Computed values

Within rev-vdW-DF2//r2SCAN+rVV10, tetrakis(dimethylamido)molybdenum adsorbed on methylated amorphous SiO2 with 2.8 Si-CH3/nm² and 1.4 OH/nm² (model of SiOCH) (1.45 nm² supercell) (remark: not checked against measurements; one patch of a glass that a learned potential made; the slab may have a lower form) is found to have an adsorption energy for molecular (undissociated) adsorption, negative if favorable of -0.85 eV.